Calculated properties

Crystal  Theory  Remark  Result
isolated W adatom on Ta(110) whose top layer contains Mn at a fraction of 1/4  transition-state theory on r²SCAN+rVV10 with PBEsol's prefactor  not checked against measurements; the clean slab's structure differs between functionals; the added element's arrangement is assumed; the prefactor is assumed, and may be tenfold off  exchange rate per path with a surface atom at 25 °C 0.21 s⁻¹; exchange rate per path with a surface atom at 100 °C 94 s⁻¹; exchange rate per path with a surface atom at 250 °C 97000 s⁻¹; exchange rate per path with a surface atom at 400 °C 4.5e+06 s⁻¹
a single Ir adatom on Ag(100)  transition-state theory on PBEsol with r²SCAN+rVV10's prefactor  the same calculation in r2SCAN+rVV10 missed its lab check on barriers; functionals disagree on its spin; the prefactor is assumed, and may be tenfold off  exchange rate per path with a surface atom at 25 °C 230000 s⁻¹; exchange rate per path with a surface atom at 100 °C 6.2e+06 s⁻¹; exchange rate per path with a surface atom at 250 °C 2.7e+08 s⁻¹; exchange rate per path with a surface atom at 400 °C 2.2e+09 s⁻¹
single zinc atom on the (100) face of palladium  transition-state theory on r²SCAN+rVV10 with PBEsol's prefactor  this method missed its lab check on barriers; the slab's magnetism may be an artefact; the prefactor is assumed, and may be tenfold off  exchange rate per path with a surface atom at 25 °C 0.0018 s⁻¹; exchange rate per path with a surface atom at 100 °C 2.2 s⁻¹; exchange rate per path with a surface atom at 250 °C 7500 s⁻¹; exchange rate per path with a surface atom at 400 °C 680000 s⁻¹
a single Zr adatom on Al(110)  transition-state theory on RPBE with r²SCAN+rVV10's prefactor  the same calculation in r2SCAN+rVV10 missed its lab check on barriers; the adatom is metastable, as it's lower once it enters or rearranges the surface; the prefactor is assumed, and may be tenfold off  exchange rate per path with a surface atom at 25 °C 1.1e+11 s⁻¹
single lead atom on the (100) face of gold  transition-state theory on PBEsol with r²SCAN+rVV10's prefactor  the same calculation in r2SCAN+rVV10 missed its lab check on barriers; the prefactor is assumed, and may be tenfold off  exchange rate per path with a surface atom at 25 °C 28000 s⁻¹; exchange rate per path with a surface atom at 100 °C 990000 s⁻¹; exchange rate per path with a surface atom at 250 °C 5.8e+07 s⁻¹; exchange rate per path with a surface atom at 400 °C 5.5e+08 s⁻¹
a single Co adatom on one layer of pseudomorphic Cu on Pt(111)  transition-state theory on RPBE with r²SCAN+rVV10's prefactor  not checked against measurements; it's partly embedded in the top layer; the added element's arrangement is assumed; the prefactor is assumed, and may be tenfold off  exchange rate per path with a surface atom at 25 °C 5.3e+09 s⁻¹; exchange rate per path with a surface atom at 100 °C 2e+10 s⁻¹; exchange rate per path with a surface atom at 250 °C 9.6e+10 s⁻¹
single molybdenum atom on the (211) face of tungsten  transition-state theory on PBEsol  the same calculation in r2SCAN+rVV10 missed its lab check on barriers; the prefactor is assumed, and may be tenfold off  exchange rate per path with a surface atom at 25 °C 7.5e-20 s⁻¹
a single W adatom on Ru(0001) with Ag in a quarter of its top layer  transition-state theory on r²SCAN+rVV10 with PBEsol's prefactor  not checked against measurements; the program warned about an electronic state; the slab's magnetism may be an artefact; the added element's arrangement is assumed; the prefactor is assumed, and may be tenfold off  exchange rate per path with a surface atom at 25 °C 3.7e-27 s⁻¹; exchange rate per path with a surface atom at 100 °C 2.4e-19 s⁻¹; exchange rate per path with a surface atom at 250 °C 1.9e-10 s⁻¹; exchange rate per path with a surface atom at 400 °C 1.7e-05 s⁻¹